{"compound": "trigonal Zr2SnS2Se4", "space_group": "P3m1", "method": "vdW-DF2", "directionally averaged hole effective mass (harmonic mean) [m₀]": 0.282}